{"formula": "tetragonal RuSn2", "sg": "I4/mcm", "xc": "r2SCAN+rVV10", "calculated density [g/cm^3]": 9.68, "energy above the lowest-energy combination of other phases [meV/atom]": 61, "cohesive energy (E_coh) [eV atom⁻¹]": 4.68, "total DOS at the Fermi energy [per eV per atom]": 0.57}
{"formula": "tetragonal Mo2Be", "sg": "I4/mcm", "xc": "r2SCAN meta-GGA", "calculated density [g/cm^3]": 8.57, "energy above the lowest-energy combination of other phases [meV/atom]": 76, "cohesive energy (E_coh) [eV atom⁻¹]": 5.11, "total DOS at the Fermi energy [per eV per atom]": 0.42}
{"formula": "rhombohedral MgCrF6", "sg": "R-3", "xc": "r2SCAN meta-GGA", "calculated density [g/cm^3]": 3.29, "energy above the lowest-energy combination of other phases [meV/atom]": -41, "cohesive energy (E_coh) [eV atom⁻¹]": 4.48}
{"formula": "half-Heusler MgPtSb", "sg": "F-43m", "xc": "r2SCAN meta-GGA", "calculated density [g/cm^3]": 9.10, "energy above the lowest-energy combination of other phases [meV/atom]": -100, "cohesive energy (E_coh) [eV atom⁻¹]": 4.09, "total DOS at the Fermi energy [per eV per atom]": 0.40}
{"formula": "cubic SrMnO3", "sg": "Pm-3m", "xc": "r2SCAN meta-GGA", "calculated density [g/cm^3]": 5.81, "energy above the lowest-energy combination of other phases [meV/atom]": 38, "cohesive energy (E_coh) [eV atom⁻¹]": 5.30}
{"formula": "Sc5Ti3N8", "sg": "R-3m", "xc": "r2SCAN meta-GGA", "calculated density [g/cm^3]": 4.74, "energy above the lowest-energy combination of other phases [meV/atom]": 4, "cohesive energy (E_coh) [eV atom⁻¹]": 6.62, "total DOS at the Fermi energy [per eV per atom]": 0.27}
{"formula": "orthorhombic BiScS3", "sg": "Pnma", "xc": "r2SCAN+rVV10", "calculated density [g/cm^3]": 5.01, "cohesive energy (E_coh) [eV atom⁻¹]": 4.51}
{"formula": "orthorhombic Cu2CoTeO6", "sg": "I212121", "xc": "r2SCAN+U", "calculated density [g/cm^3]": 6.19, "energy above the lowest-energy combination of other phases [meV/atom]": 22}
{"formula": "Sr4As2O", "sg": "I4/mmm", "xc": "r2SCAN meta-GGA", "calculated density [g/cm^3]": 4.46, "energy above the lowest-energy combination of other phases [meV/atom]": -41, "cohesive energy (E_coh) [eV atom⁻¹]": 4.10}
{"formula": "Ba2TeCl2", "sg": "P-3m1", "xc": "r2SCAN meta-GGA", "calculated density [g/cm^3]": 4.20, "energy above the lowest-energy combination of other phases [meV/atom]": 9, "cohesive energy (E_coh) [eV atom⁻¹]": 4.39}
{"formula": "tetragonal PdIn4", "sg": "P4/nbm", "xc": "optB86b-vdW", "calculated density [g/cm^3]": 7.93, "energy above the lowest-energy combination of other phases [meV/atom]": 53, "total DOS at the Fermi energy [per eV per atom]": 0.45}
{"formula": "orthorhombic Pr2NiSn6", "sg": "Amm2", "xc": "r2SCAN meta-GGA", "calculated density [g/cm^3]": 7.46, "energy above the lowest-energy combination of other phases [meV/atom]": -4, "total DOS at the Fermi energy [per eV per atom]": 0.27}